Crystal & Symmetry & Case & Functional & Remark & ΔE$_{rxn}$ per atom removed (overall reaction) [eV] \\
\hline
fluorinated monoclinic ZrO2(-111), with 18.0 F per nm² & - & reaction Zr* + 4 F* + CF3COOH(g) → Zr vacancy + ZrF3(CF3COO)(g) + HF(g) at a top Zr atom (originally bonded to 6 F; already out on the surface, 6.4 Å from its lattice site), in a rebuilt form of the surface, 1.33 nm² cell & RPBE//r²SCAN+rVV10 & r2SCAN+rVV10 missed its lab check on which materials etch; the surface has many rebuilt forms, and lower ones may exist; the surface is metastable, as it has a lower form & 1.37 \\
ZrF$_4$ (bulk) & C2/c & etch reaction ZrF4(s) + NMe3(g) → ZrF4(NMe3)(g) & rev-vdW-DF2//r²SCAN+rVV10 & only r2SCAN+rVV10 has a lab check's verdict & 0.83 \\
SnF$_4$ (bulk) & I4/mmm & etch reaction SnF4(s) + 3 CF3COOH(g) → SnF(CF3COO)3(g) + 3 HF(g) & ωB97M-V//r²SCAN+rVV10 & only r2SCAN+rVV10 has a lab check's verdict & 1.72 \\
β-PbF$_2$(111) surface & - & reaction Pb* + 2 F* + 2 CH3OH(g) → Pb vacancy + Pb(OCH3)2(g) + 2 HF(g) at a top Pb atom (originally bonded to 7 F), simulation cell with a 1.35 nm² cross-section parallel to the surface & ωB97M-V//r²SCAN+rVV10 & r2SCAN+rVV10 missed its lab check on which materials etch; may include a rearrangement of the surface; the vacancy's form may be peculiar to r2SCAN+rVV10 & 3.94 \\
YF$_3$ (bulk) & Pnma & etch reaction YF3(s) + 2 HBr(g) → YFBr2(g) + 2 HF(g) & HSE06-D3(BJ)//r²SCAN+rVV10 & only r2SCAN+rVV10 has a lab check's verdict & 4.30 \\
five-coordinate site of ScF$_3$(100) & - & reaction Sc* + 3 F* + CH3SH(g) → Sc vacancy + ScF2(SCH3)(g) + HF(g) at a top Sc atom (originally bonded to 5 F), simulation cell with a 1.62 nm² cross-section parallel to the surface & rev-vdW-DF2//r²SCAN+rVV10 & r2SCAN+rVV10 missed its lab check on which materials etch; includes a rearrangement of the surface; the vacancy's form may be peculiar to r2SCAN+rVV10 & 5.97 \\
ZnF$_2$ (bulk) & P42/mnm & etch reaction ZnF2(s) + 2 iPrOH(g) → Zn(OiPr)2(g) + 2 HF(g) & ωB97M-V//r²SCAN+rVV10 & only r2SCAN+rVV10 has a lab check's verdict & 3.40 \\
HfF4(100) & - & reaction Hf* + 4 F* + 3 H2O(g) → Hf vacancy + HfF(OH)3(g) + 3 HF(g) at a top Hf atom (originally bonded to 6 F), 1.52 nm² cell & ωB97M-V//r²SCAN+rVV10 & r2SCAN+rVV10 missed its lab check on which materials etch & 5.19 \\
HfF$_4$ (bulk) & C2/c & etch reaction HfF4(s) + NH3(g) → HfF3(NH2)(g) + HF(g) & rev-vdW-DF2//r²SCAN+rVV10 & only r2SCAN+rVV10 has a lab check's verdict & 3.12 \\
five-coordinate site of CrF$_3$(01$\bar{1}$2) & - & reaction Cr* + 3 F* + 2 Sn(acac)2(g) → Cr vacancy + CrF(acac)2(g) + 2 SnF(acac)(g) at a top Cr atom (originally bonded to 5 F), simulation cell with a 1.27 nm² cross-section parallel to the surface & RPBE//r²SCAN+rVV10 & r2SCAN+rVV10 missed its lab check on which materials etch; includes a rearrangement of the surface & 1.28 \\
MnCl2(10-14) & - & reaction Mn* + 2 Cl* + 2 Hacnac(g) → Mn vacancy + Mn(acnac)2(g) + 2 HCl(g) (acnac = 4-iminopent-2-en-2-olate) at a top Mn atom (originally bonded to 5 Cl), 1.58 nm² cell & ωB97M-V//r²SCAN+rVV10 & r2SCAN+rVV10 missed its lab check on which materials etch; a structure isn't fully relaxed; another spin state is close in energy & 3.97 \\
CaF$_2$ surface with (111) orientation & - & reaction Ca* + 2 F* + 2 H(Me2amd)(g) → Ca vacancy + Ca(Me2amd)2(g) + 2 HF(g) (Me2amd = N,N'-dimethylacetamidinate) at a top Ca atom (originally bonded to 7 F), simulation cell with a 1.52 nm² cross-section parallel to the surface & r²SCAN+rVV10 & this method missed its lab check on which materials etch & 7.20 \\
α-AlF3(01-12) at its sixfold site & - & reaction Al* + 3 F* + 2 Ga(NMe2)3(g) → Al vacancy + AlF(NMe2)2(g) + 2 GaF(NMe2)2(g) at a top Al atom (originally bonded to 6 F), 1.92 nm² cell & ωB97M-V//r²SCAN+rVV10 & r2SCAN+rVV10 missed its lab check on which materials etch & 6.08 \\
chlorinated ($\bar{1}$11) facet of m-HfO$_2$ carrying 9.2 Cl per square nanometre & - & reaction Hf* + 4 Cl* + 4 Htfac(g) → Hf vacancy + Hf(tfac)4(g) + 4 HCl(g) (tfac = trifluoroacetylacetonate) at a top Hf atom (originally bonded to 4 O and 3 Cl), simulation cell with a 1.31 nm² cross-section parallel to the surface & r²SCAN+rVV10 & this method missed its lab check on which materials etch; includes the strain of a crowded layer; may include a rearrangement of the surface & 0.40 \\
GaF3(01-12) at its sixfold site & - & reaction Ga* + 3 F* + 2 HNMe2(g) → Ga vacancy + GaF(NMe2)2(g) + 2 HF(g) at a top Ga atom (originally bonded to 6 F), 2.01 nm² cell & RPBE//r²SCAN+rVV10 & r2SCAN+rVV10 missed its lab check on which materials etch & 3.04 \\
LaCl3(10-10) & - & reaction La* + 3 Cl* + 2 Hdmae(g) → La vacancy + LaCl(dmae)2(g) + 2 HCl(g) (dmae = 2-dimethylaminoethoxide) at a top La atom (originally bonded to 8 Cl), 1.96 nm² cell & rev-vdW-DF2//r²SCAN+rVV10 & r2SCAN+rVV10 missed its lab check on which materials etch & 4.31 \\
CdF$_2$ surface with (111) orientation & - & reaction Cd* + 2 F* + 2 Hacac(g) → Cd vacancy + Cd(acac)2(g) + 2 HF(g) at a top Cd atom (originally bonded to 7 F), simulation cell with a 1.50 nm² cross-section parallel to the surface & rev-vdW-DF2//r²SCAN+rVV10 & r2SCAN+rVV10 missed its lab check on which materials etch & 3.24 \\
bulk CoF2 & P42/mnm & etch reaction CoF2(s) + 2 Hacac(g) → Co(acac)2(g) + 2 HF(g) & r²SCAN+rVV10 & another spin state is close in energy & 1.62 \\
LaF$_3$ surface with (0001) orientation & - & reaction La* + 3 F* + 3 H2O(g) → La vacancy + La(OH)3(g) + 3 HF(g) at a top La atom (originally bonded to 9 F), simulation cell with a 1.33 nm² cross-section parallel to the surface & ωB97M-V//r²SCAN+rVV10 & r2SCAN+rVV10 missed its lab check on which materials etch & 8.58 \\
Y$_2$O$_3$ (bulk) & Ia-3 & etch reaction 1/2 Y2O3(s) + 3 HCl(g) + CH3CN(g) → YCl3(CH3CN)(g) + 1.5 H2O(g) & ωB97M-V//r²SCAN+rVV10 & only r2SCAN+rVV10 has a lab check's verdict & -0.04 \\
bulk CuCl2 & C2/m & etch reaction CuCl2(s) + CH3SH(g) → CuCl(SCH3)(g) + HCl(g) & HSE06-D3(BJ)//r²SCAN+rVV10 & only r2SCAN+rVV10 has a lab check's verdict & 1.96 \\
MgF2(110) & - & reaction Mg* + 2 F* + 2 THF(g) → Mg vacancy + MgF2(THF)2(g) at a top Mg atom (originally bonded to 5 F), 1.58 nm² cell & r²SCAN+rVV10 & not checked against measurements & 3.74 \\
fluorine-passivated β-Ga$_2$O$_3$(010) with 11.6 fluorine atoms per nm² & - & reaction Ga* + 3 F* + NH3(g) → Ga vacancy + GaF2(NH2)(g) + HF(g) at a top Ga atom (originally bonded to 3 F and 2 O), simulation cell with a 1.37 nm² cross-section parallel to the surface & rev-vdW-DF2//r²SCAN+rVV10 & r2SCAN+rVV10 missed its lab check on which materials etch; the surface is metastable, as it has a lower form & 4.21 \\
bare MgO(100) & - & reaction Mg* + 2 HCl(g) + DME(g) → Mg vacancy holding 2 H + MgCl2(DME)(g) (DME = 1,2-dimethoxyethane) at a top Mg atom (originally bonded to 5 O), 1.41 nm² cell & r²SCAN+rVV10 & not checked against measurements & -0.84 \\